{"compound": "KHg2AlS4", "space_group": "No. 23", "system": "neutral Hg antisite on the Al site (Hg_Al), 32 atoms per supercell", "method": "HSE06", "theoretical largest E_g near the Fermi energy [eV]": 1.800, "theoretical energy of the lowest unoccupied state relative to the highest occupied state [eV]": 0.242, "total spin magnetic moment of the cell [μ_B]": 1, "maximum local spin moment [μ_B]": 0.134}
{"compound": "ScCr5", "space_group": "No. 12", "method": "PBEsol", "E_form [eV/atom]": 0.23}
{"compound": "ordered SiS1.5Se0.5", "space_group": "No. 8", "system": "As substitutional on S (As_S) (site 2 of 3), substitution level 1/24", "method": "rVV10", "substitutional energy [eV]": 2.06}
{"compound": "PdPtNi3", "space_group": "Pm", "method": "PBEsol", "theoretical E_gap [eV]": 0.00}
{"compound": "MgZr3N", "space_group": "Pmmm", "system": "neutral B interstitial, 30-atom cell", "method": "r2SCAN", "maximum displacement of a host atom from its unrelaxed position [Å]": 0.090}
{"compound": "TiNbCN", "space_group": "No. 12", "method": "PBEsol", "DOS near E_F (about ±0.4 eV) [states/eV per atom]": 0.376}
{"compound": "Mn2Rh6B", "space_group": "No. 225", "system": "(111) facet, 17.9 Å slab", "method": "r2SCAN+rVV10", "DOS near E_F (about ±0.2 eV) [states/eV per atom]": 0.858, "spin polarization P close to the Fermi level [%]": 23.75, "maximum local spin moment [μ_B]": 4.387}
{"compound": "Ba2LaAu", "space_group": "No. 99", "method": "PET-MAD-S 1.6 (machine-learned potential)", "G_H [GPa]": 7.74, "E_VRH [GPa]": 20.41, "C11 [GPa]": 36.97, "C12 [GPa]": 6.19, "C13 [GPa]": 13.45, "C33 [GPa]": 28.78}
{"compound": "strontium arsenide", "space_group": "No. 164", "method": "PET-OMat-S (machine-learned potential)", "remark": "doubtful: it relaxed to a cell whose proportions differ from the given one's by over 8%", "incompressibility [GPa]": 27}
{"compound": "H6PNO4", "space_group": "No. 122", "system": "Ge substitutional on P (Ge_P), substitution level 1/4", "method": "r2SCAN", "remark": "doubtful: the cell's symmetry or starting geometry may have kept it from a lower structure", "substitutional energy [eV]": 4.87}
{"compound": "Ba2NF", "space_group": "No. 166", "system": "(10-10) facet, 10.2 Å slab", "method": "LDA", "remark": "doubtful: it includes the strain energy of another functional's geometry", "surface energy γ [J/m^2]": 1.08}
{"compound": "In8Sn3", "space_group": "No. 12", "system": "(100) facet, 5.1 Å slab", "method": "HSE06", "DOS near E_F (about ±0.2 eV) [states/eV per atom]": 0.468}
{"compound": "ordered Mg0.2Zn0.8O", "space_group": "No. 71", "system": "Al substitutional on Zn (Al_Zn) (site 1 of 2), substitution level 1/20", "method": "PBEsol", "substitutional energy [eV]": -2.47}
{"compound": "ordered In0.75Ga0.25Te0.25Se0.75", "space_group": "No. 6", "system": "free-standing 2D crystal, layer number N = 1", "method": "LDA", "remark": "doubtful", "electron affinity [eV]": 4.39}
{"compound": "Fr2ScAgCl6", "space_group": "No. 225", "system": "(110) facet, 14.7 Å slab", "method": "HISS+SOC", "theoretical lowest direct bandgap [eV]": 5.474}
{"compound": "Cs4BeP2", "space_group": "No. 166", "method": "PBE0+SOC", "G_H [GPa]": 6.76, "E_VRH [GPa]": 17.60, "C11 [GPa]": 24.86, "C12 [GPa]": 12.05, "C13 [GPa]": 6.11, "C33 [GPa]": 34.74}
{"compound": "NbMoRuC", "space_group": "No. 187", "method": "PBEsol", "atomic volume [Å³/atom]": 13.1}
{"compound": "Sm2BiO2", "space_group": "No. 139", "method": "PBEsol", "DOS near E_F (about ±0.2 eV) [states/eV per atom]": 3.378, "spin polarization P close to the Fermi level [%]": 96.11, "maximum local spin moment [μ_B]": 5.053}
{"compound": "TiV6Mo5", "space_group": "Cmmm", "system": "(010) surface, 6.5 Å film", "method": "PET-OMat-S (machine-learned potential)", "surface energy γ [J/m^2]": 2.61}
{"compound": "Mn3Co2", "space_group": "C2/c", "system": "(001) surface, 11.7 Å film", "method": "LDA", "remark": "doubtful", "net magnetic moment μ [Bohr magnetons per atom]": 0.55}
{"compound": "Sc4ZnS2", "space_group": "No. 11", "system": "Cl substitutional on S (Cl_S), substitution level 1/8", "method": "HSE06", "DOS near E_F (about ±0.4 eV) [states/eV per atom]": 0.500}
{"compound": "YCo3Cu2", "space_group": "No. 191", "system": "Ir substitutional on Co (Ir_Co), substitution level 1/18", "method": "PBEsol", "DOS near E_F (about ±0.4 eV) [states/eV per atom]": 0.911, "spin polarization P close to the Fermi level [%]": -49.93, "total spin magnetic moment of the cell [μ_B]": 20.92, "maximum local spin moment [μ_B]": 1.378}
{"compound": "Co2RhNiAgAl5", "space_group": "Amm2", "method": "r2SCAN", "ρ_calc [g/cm3]": 6.838, "average distance from each atom to its closest neighbor [Å]": 2.468, "a [Å]": 2.901, "lattice parameter b [Å]": 4.174, "unit-cell parameter c [Å]": 20.95, "mean Ni–neighbor distance (8 nearest neighbors) [Å]": 2.521}
{"compound": "Co3Cu2", "space_group": "No. 166", "system": "(10-11) facet, 4.3 Å slab", "method": "optB88-vdW", "DOS near E_F (about ±0.2 eV) [states/eV per atom]": 1.068, "spin polarization P close to the Fermi level [%]": -72.05, "maximum local spin moment [μ_B]": 1.826}